First-principles data

CuSnBi [P6<sub>3</sub>mc, No. 186]
functional: MS2
remark: doubtful: it includes the strain energy of another functional's geometry
formation energy: 0.08 eV per atom

Cd<sub>4</sub>HgS<sub>5</sub> [I-4, No. 82]
functional: DFT (PBEsol)
remark: doubtful
mean electronic relative permittivity: 7.296
mean lattice thermal conductivity at 300 K: 3.240 W/(m K)
lattice thermal conductivity across the c axis at 300 K: 3.389 W/(m K)
lattice thermal conductivity along the c axis at 300 K: 2.942 W/(m K)
mean lattice thermal conductivity at 300 K with a single isotope of each element: 3.285 W/(m K)
long-wavelength refractive index (mean over directions): 2.701

CuSn<sub>2</sub> [Fm-3m, No. 225]
functional: DFT (r2SCAN)
formation energy: 0.09 eV per atom

Sc<sub>5</sub>Al<sub>3</sub>N<sub>8</sub> [P4mm, No. 99]
functional: DFT (r2SCAN)
remark: doubtful
mean electron effective mass: 0.27 electron masses